DFT results

ordered Si$_{1.5}$Ge$_{0.5}$C$_{3}$ (space group Cm, no. 8), -1.5% biaxial strain in the (100) plane | DFT-r2SCAN | lowest zone-centre optic mode frequency (negative when imaginary): 172.0 1/cm
IrPdCuGa (space group F$\bar{4}$3m, no. 216), +2% biaxial strain in the (001) plane, other dimensions held | rev-vdW-DF2 | lowest zone-centre optic mode frequency (negative when imaginary): 119.4 1/cm